An O atom (bonded to 1 In and 2 Ga at 1.88 to 2.11 Å) in InGaZnO4 in a low-density amorphous state at 5.53 g/cm³ (pristine structure from quench run 3) was studied in r²SCAN with semicore states (remark: such values missed their lab check; a learned potential made the glass), where its ¹⁷O quadrupolar coupling constant C_Q equals 6.11 MHz.